Calculated properties

Calculations on the Sn_{Si}–Zn_{Si} pair in diamond cubic silicon [Fd-3m] (charge -1, spin 1/2, about C3v symmetry, nucleus: Si with 4 Si at 2.35 to 2.36 Å, 5.89 Å from the atom with the most spin, mean of 3 alike) with DD-PBE0 on HSE06 geometries (remark: the isotropic part lacks core polarization) yield a ²⁹Si a_iso of -17.5 MHz and an anisotropic HF interaction constant b for ²⁹Si (defined by A∥ = a + 2b) of -3.97 MHz. Calculations on the F_{C}–V_{Si} pair in 4H-silicon carbide (4H polytype, charge +1, spin 1, on the hexagonal site of Si and the quasi-cubic site of C, about Cs symmetry, nucleus: Si with 4 C at 1.83 to 1.90 Å, 1.83 Å from the atom with the most spin, mean of 2 alike, the lower in isotropic coupling's size of 2 such) with DD-PBE0 on HSE06 geometries (remark: the isotropic part lacks core polarization) yield a ²⁹Si a_iso of 9.20 MHz and an anisotropic HF interaction constant b for ²⁹Si (defined by A∥ = a + 2b) of -0.60 MHz.